Simulation summary

decomposition of surface-bound SiBrCH₃ to surface-bound SiCH₃ and bromine adatom on Mo(110) / harmonic transition-state theory on r²SCAN+rVV10//rev-vdW-DF2 (remark: the same calculation in rev-vdW-DF2 missed its lab check on barriers; no saddle, as the path falls straight to the products; a reactant or product has no intact minimum) / log10 of the backward rate constant in s⁻¹ (300 °C, per site at unit coverages) -3.8
reaction Ru(CH2CHCH2)2(cod)* → Ru(CH2CHCH2)2* + cod* on Ru(0001), cod: 1,5-cyclooctadiene / harmonic transition-state theory on RPBE//rev-vdW-DF2 (remark: it probably has a faster way to split; only an estimate, as no saddle converged) / log10 of the backward rate constant in s⁻¹ (300 °C, per site at unit coverages) -11.5 / log10 of the reaction probability per collision from the gas (300 °C) -21.1